An In atom (neighbours O at 2.05, 2.12, 2.13, 2.15 and 2.35 Å; nearest metal In at 3.10 Å; 2.44 Å from the defect) at interstitial H (charge +1; as a hydroxyl; nearest metals In at 2.4 Å, In at 2.8 Å, Zn at 2.8 Å, In at 2.8 Å and In at 2.9 Å) in amorphous In-Ga-Zn oxide (In:Ga:Zn = 3:1:1) was studied in r2SCAN (remark: such values missed their lab check, which had only other elements; a learned potential made the glass), where its indium-115 quadrupolar coupling C_Q equals -187 MHz and its asymmetry η_Q of the quadrupole coupling tensor equals 0.37.
An In atom (bonded to 5 O; 2.48 Å from the defect) at interstitial H (charge +1; as a hydroxyl; nearest metals Zn at 2.3 Å, In at 2.5 Å, In at 2.6 Å, Ga at 2.8 Å and Zn at 3.0 Å) in am-InGaZnO4 was studied in HSE06 on r2SCAN geometries (remark: such values missed their lab check, which had only other elements; a learned potential made the glass), where its indium-115 quadrupolar coupling C_Q equals 289 MHz.
Within r2SCAN with semicore states, an In atom (bonded to 6 O at 2.08 to 2.37 Å) in a-InGaZnO (In:Ga:Zn = 4:1:1) (quenched sample no. 2, free of defects) (remark: such values missed their lab check, which had only other elements; a learned potential made the glass; the sign means little, as η is near 1) is found to have an indium-115 quadrupolar coupling C_Q of 261 MHz.
Within r2SCAN, an In atom (bonded to 6 O at 2.07 to 2.54 Å) in a-InGaZnO (In:Ga:Zn = 5:1:3) (quenched sample no. 4, free of defects) (remark: such values missed their lab check, which had only other elements; a learned potential made the glass; the sign means little, as η is near 1) is found to have an indium-115 quadrupolar coupling C_Q of 212 MHz and an asymmetry η_Q of the quadrupole coupling tensor of 0.97.
Within HSE06 on r2SCAN geometries, an In atom (bonded to 6 O; 3.38 Å from the defect) at interstitial H (charge -1; as H on metal; nearest metals Ga at 1.6 Å, Ga at 2.2 Å, Ga at 3.2 Å, Ga at 3.3 Å and In at 3.4 Å) in a-InGaZnO (In:Ga:Zn = 1:4:1) (remark: such values missed their lab check, which had only other elements; a learned potential made the glass; usually not the lowest form at this charge; includes a lasting rearrangement of the glass) is found to have an indium-115 quadrupolar coupling C_Q of -357 MHz.
Within r2SCAN, an In atom (neighbours O at 2.04, 2.09, 2.14, 2.22 and 2.27 Å; nearest metal Ga at 2.99 Å; 2.83 Å from the defect) at interstitial H (charge +1; as a hydroxyl; nearest metals In at 2.5 Å, In at 2.6 Å, Zn at 2.7 Å, In at 2.8 Å and Zn at 2.8 Å) in a-InGaZnO (In:Ga:Zn = 1:1:2) (remark: such values missed their lab check, which had only other elements; a learned potential made the glass) is found to have an indium-115 quadrupolar coupling C_Q of 228 MHz and an asymmetry η_Q of the quadrupole coupling tensor of 0.40.
An In atom (bonded to 5 O at 2.07 to 2.26 Å) in a-InGaZnO (In:Ga:Zn = 3:1:2) (quenched sample no. 2, free of defects) was studied in LAK on r2SCAN geometries (remark: such values missed their lab check, which had only other elements; a learned potential made the glass), where its indium-115 quadrupolar coupling C_Q equals 227 MHz.
Within r2SCAN with semicore states, an In atom (bonded to 6 O at 2.11 to 2.30 Å) in a-In-Zn-O (cation ratio In:Zn = 1:1) (quenched sample no. 2, free of defects) (remark: such values missed their lab check, which had only other elements; a learned potential made the glass) is found to have an indium-115 quadrupolar coupling C_Q of 183 MHz.
An In atom (bonded to 6 O at 2.06 to 2.32 Å) in amorphous In2O3 (defect-free, quenched sample 3) was studied in r2SCAN with semicore states (remark: such values missed their lab check, which had only other elements; a learned potential made the glass), where its indium-115 quadrupolar coupling C_Q equals -285 MHz.
An In atom (bonded to 5 O; 2.89 Å from the defect) at interstitial H (charge -1; as a hydroxyl; nearest metals Zn at 2.4 Å, Zn at 2.5 Å, Zn at 2.6 Å, Zn at 2.6 Å and Zn at 2.7 Å) in a-In-Zn-O (cation ratio In:Zn = 1:3) was studied in r2SCAN (remark: such values missed their lab check, which had only other elements; a learned potential made the glass; it may ionize in a larger cell; metals trap two of the electrons, and in HSE06 such forms are almost never as stable as charge +1; the sign means little, as η is near 1), where its indium-115 quadrupolar coupling C_Q equals 88 MHz and its asymmetry η_Q of the quadrupole coupling tensor equals 0.94.
An In atom (with a share of the trapped electrons; neighbours O at 2.20, 2.21, 2.24, 2.40 and 2.54 Å; nearest metal Ga at 2.70 Å; 1.65 Å from the defect) at an O vacancy (charge 0; the missing O was bonded to 1 In and 2 Ga; nearest metals Ga at 1.6 Å, In at 1.6 Å, Ga at 2.7 Å, Ga at 3.0 Å and In at 3.2 Å) in a-In-Ga-O (cation ratio In:Ga = 1:1) was studied in LAK on r2SCAN geometries (remark: such values missed their lab check, which had only other elements; a learned potential made the glass), where its indium-115 quadrupolar coupling C_Q equals 291 MHz and its asymmetry η_Q of the quadrupole coupling tensor equals 0.60.
An In atom (bonded to 5 O and 1 H; to 5 O without the defect; 1.91 Å from the defect) at interstitial H (charge -1; as H on metal; nearest metals Ga at 1.6 Å, In at 1.9 Å, Ga at 2.7 Å, Zn at 3.1 Å and Ga at 3.2 Å) in a-InGaZnO (In:Ga:Zn = 2:2:1) was studied in r2SCAN (remark: such values missed their lab check, which had only other elements; a learned potential made the glass; usually not the lowest form at this charge), where its indium-115 quadrupolar coupling C_Q equals -161 MHz and its asymmetry η_Q of the quadrupole coupling tensor equals 0.70.
An In atom (bonded to 6 O; 3.91 Å from the defect) at an O vacancy (charge 0; the missing O was bonded to 1 In, 1 Ga and 1 Zn; nearest metals Zn at 1.5 Å, Ga at 1.7 Å, In at 2.1 Å, Ga at 2.9 Å and Zn at 3.5 Å) in a-InGaZnO (In:Ga:Zn = 2:1:1) was studied in LAK on r2SCAN geometries (remark: such values missed their lab check, which had only other elements; a learned potential made the glass), where its indium-115 quadrupolar coupling C_Q equals 97 MHz.
An In atom (bonded to 5 O; 3.66 Å from the defect) at an O vacancy holding one H (charge -1; as H on metal; the missing O was bonded to 1 In and 2 Ga; nearest metals Ga at 1.8 Å, In at 2.0 Å, Ga at 2.7 Å, Ga at 3.0 Å and Ga at 3.5 Å) in amorphous In-Ga oxide (In:Ga = 3:1) was studied in r2SCAN (remark: such values missed their lab check, which had only other elements; a learned potential made the glass; it may ionize in a larger cell; metals trap two of the electrons, and in HSE06 such forms are almost never as stable as charge +1), where its indium-115 quadrupolar coupling C_Q equals 224 MHz and its asymmetry η_Q of the quadrupole coupling tensor equals 0.40.
An In atom (bonded to 5 O; 2.51 Å from the defect) at interstitial H (charge +1; as a hydroxyl; nearest metals In at 2.5 Å, In at 2.7 Å, In at 2.8 Å, Zn at 2.8 Å and In at 2.9 Å) in a-InGaZnO (In:Ga:Zn = 2:1:2) was studied in LAK on r2SCAN geometries (remark: such values missed their lab check, which had only other elements; a learned potential made the glass; includes a lasting rearrangement of the glass), where its indium-115 quadrupolar coupling C_Q equals 205 MHz.
An In atom (bonded to 5 O; 3.76 Å from the defect) at an O vacancy holding one H (charge -1; as H on metal; the missing O was bonded to 4 Zn; nearest metals Zn at 1.8 Å, Zn at 1.9 Å, Zn at 2.4 Å, Zn at 2.6 Å and Zn at 3.2 Å) in a-In-Zn-O (cation ratio In:Zn = 1:5) was studied in r2SCAN (remark: such values missed their lab check, which had only other elements; a learned potential made the glass; it may ionize in a larger cell; metals trap two of the electrons, and in HSE06 such forms are almost never as stable as charge +1), where its indium-115 quadrupolar coupling C_Q equals -109 MHz and its asymmetry η_Q of the quadrupole coupling tensor equals 0.38.
An In atom (bonded to 6 O at 2.13 to 2.29 Å) in a-InGaZnO (In:Ga:Zn = 10:1:1) (quenched sample no. 2, free of defects) was studied in HSE06 on r2SCAN geometries (remark: such values missed their lab check, which had only other elements; a learned potential made the glass), where its indium-115 quadrupolar coupling C_Q equals 160 MHz.
Within r2SCAN, an In atom (bonded to 6 O; 3.80 Å from the defect) at an O vacancy holding one H (charge +1; as H on metal; the missing O was bonded to 2 In and 1 Zn; nearest metals In at 2.0 Å, Zn at 2.1 Å, In at 2.1 Å, Ga at 3.5 Å and In at 3.5 Å) in a-InGaZnO (In:Ga:Zn = 4:2:3) (remark: such values missed their lab check, which had only other elements; a learned potential made the glass) is found to have an indium-115 quadrupolar coupling C_Q of -107 MHz and an asymmetry η_Q of the quadrupole coupling tensor of 0.03.
Within HSE06 on r2SCAN geometries, an In atom (bonded to 5 O; to 6 O without the defect; 3.72 Å from the defect) at an O vacancy (charge +2; the missing O was bonded to 4 In; nearest metals In at 2.3 Å, In at 2.5 Å, In at 2.6 Å, In at 2.7 Å and Zn at 3.2 Å) in a-In-Zn-O (cation ratio In:Zn = 5:1) (remark: such values missed their lab check, which had only other elements; a learned potential made the glass; the sign means little, as η is near 1) is found to have an indium-115 quadrupolar coupling C_Q of -173 MHz.